Simulation summary

At the PET-OMat-S (machine-learned potential) level, WTi$_{4}$ (space group I4/m) shows a softest optical mode frequency at q = 0 (negative if unstable) of 99.43 cm^-1.
According to HSE06, Rh$_{3}$Ru (space group P6$_{3}$/mmc) has a mean density of states in a window of roughly ±0.2 eV centred on E$_{F}$ of 1.079 states/eV per atom.
At the DD-r2SCANH+SOC level, NbK$_{3}$S$_{4}$ (space group I-43m) shows a computed lowest direct bandgap of 4.142 eV.
At the TM level, SnGaAlMgAs$_{4}$ (space group I-4) shows a hole effective mass (harmonic mean over directions) of 0.200 mₑ and an excess enthalpy over a mechanical mixture of I-42m MgGa$_{2}$SnAs$_{4}$ and I-42m MgAl$_{2}$SnAs$_{4}$ of 1.066 meV atom⁻¹.
According to PET-OMAD-S (machine-learned potential), BeCsP (space group P6$_{3}$/mmc) has a C$_{44}$ of 24.40 GPa, a Poisson's ratio from the Hill-averaged bulk and shear moduli of 0.153, a v$_{L}$ (polycrystal) of 4.626 km/s, a polycrystalline shear wave velocity of 2.961 km/s and a θ$_{D}$^el of 339.0 K.
At the Tersoff (force field) level, Ge$_{3}$Si$_{11}$ (space group R3m) (+1.6% uniaxial strain parallel to [1-100]) shows an average volume per atom of 20.7 A^3/atom.
According to SevenNet-0+D3(BJ) (machine-learned potential), Ga$_{3}$AlPAs$_{2}$Sb (space group P1) has a ΔH$_{f}$ of -0.30 eV per atom.
According to PBEsol, B2NP (space group Pmc21) has a hole effective mass (harmonic mean over directions) of 0.271 mₑ, a Voigt–Reuss–Hill shear modulus of 218.0 GPa, an E$_{VRH}$ of 499.5 GPa, a Poisson's ratio from the Hill-averaged bulk and shear moduli of 0.146 and a H$_{V}$ (empirical estimate) of 32.92 GPa.
At the PET-OMAD-S (machine-learned potential) level, Y$_{2}$LuLaO$_{6}$ (space group Pm) (+1% uniaxial strain parallel to [100]) (remark: doubtful: it relaxed to a cell whose proportions differ from the given one's by over 8%) shows an average volume per atom of 14.1 A^3/atom.
According to HSE06, InHgPTe (space group R3m) (-1.5% (10-10) biaxial strain) has a strain energy of 4.155 meV atom⁻¹ and an average in-plane stress (tensile positive) of -1.495 GPa.
According to HISS, CdCaSi (space group P6$_{3}$/mmc) has a bulk modulus K of 51 GPa.
At the SOGGA level, Ga$_{2}$NSb (space group Pmc2$_{1}$) (at p = 4 GPa) shows an average volume per atom of 17.6 A^3/atom.
According to HSE06, TiCs$_{2}$Se$_{3}$ (space group Cmcm) has a computed electronic band gap of 1.85 eV.
According to r2SCAN, CuHg3Al8 (space group Pm-3m) has an ω$_{max}$(Γ) of the simulation cell of 339.6 cm^-1.
At the MACE-MPA-0 (machine-learned potential) level, ScGa2AlN4 (space group P-4m2) (-2% biaxial strain in the (110) plane) shows a strain energy of 6.106 meV atom⁻¹ and an average in-plane stress (tensile positive) of -4.206 GPa.
According to HSE06, Mn3Pb (space group P4mm) has a total magnetic moment per atom of 0.00 μ_B/atom.